DFT results

PBEsol ΔSCF on r2SCAN+rVV10 geometries run on pristine NiAl(110), surface Ni atom (bonded to H, 6 Al and 4 Ni, and to Si of the adsorbate; level with the adsorbate-free surface's top heavy atom; one of 2 alike) beside intact adsorbed SiH4, at a coverage of 1.08/nm² (remark: its lab check passed, but had no case like this; partly dissociated, with a bond stretched by over 18%) finished: nickel 2p3/2 electron binding energy below the Fermi level after calibration against a single experimental peak = 853.34 eV, Ni 2p3/2 BE shift from the substrate signal = 0.46 eV
r2SCAN ΔSCF on r2SCAN+rVV10 geometries run on bare NiSi(010), in the setting Pnma, whose b is the shortest axis, surface Ni atom (bonded to 4 Si, and to N of the adsorbate; level with the adsorbate-free surface's top heavy atom) beside reacted NF3 (split into N (on Ni and Si) and 3 × F (on Si)), coverage 0.89 per nm² (remark: its lab check passed, but had no case like this; the thin slab distorts; the surface is metastable, as it has a lower form; its calibration, in a metal, may not carry over; other products may be lower) finished: nickel 2p3/2 electron binding energy below the Fermi level after calibration against a single experimental peak = 852.71 eV